First-principles data

Within HSE06 hybrid DFT, gallium(III) phosphide (GaP) [P6$_3$mc] is found to have a calculated band gap of 2.2 eV. In the lab, GaP (phase not stated) shows a band gap of 2.26 eV (near room temperature). Within r2SCAN meta-GGA, GaO$_9$V$_3$ [C2/c] is found to have a net moment of 0.0 μB per atom. Within r2SCAN meta-GGA, GaMg$_2$Ni [F$\bar{4}$3m] is found to have an energy of formation of -0.1 eV per atom. Within r2SCAN meta-GGA, Cu$_2$HMg$_3$ [I4/mmm] is found to have a bulk modulus of 62 GPa. Li3B5O8(OH)2 [P41212] was studied in r2SCAN meta-GGA, where its density equals 2.33 g/cm³, its energy above competing phases equals -11 meV/atom and its cohesive energy equals 5.80 eV/atom. Within HSE06 hybrid DFT, InSSb [Pnma] is found to have a calculated least direct gap of 1.64 eV. Within Boltzmann equation in r2SCAN+U, AlB$_2$FeO$_6$ [R$\bar{3}$] (temperature: 300, grain: 20) is found to have a mean width of the phonons, as a share of their frequency, at 300 K by the Boltzmann equation in r2SCAN+U of 0.80 % and a share of the lattice thermal conductivity that is tunnelling between modes at 300 K by the Boltzmann equation in r2SCAN+U of 1.00 %. The (0001) surface of Hg$_3$Mo$_8$Se$_{16}$ [R$\bar{3}$m] was studied in r2SCAN+rVV10, where its ionization potential equals 5.4 eV. Within r2SCAN meta-GGA, the (213) surface of CoTiN2 [I-42d] (remark: may be polar) is found to have a surface energy of 1.9 J/m². Within HSE06 hybrid DFT, Ca$_2$NaOSb [P4/mmm] is found to have a calculated least direct gap of 1.32 eV. Within r2SCAN+rVV10, Co$_4$Sb$_9$Sn$_3$Y [R3] is found to have a calculated band gap of 0.3 eV. Be$_2$Pd [Pnma] was studied in r2SCAN meta-GGA, where its energy of formation equals -0.4 eV per atom.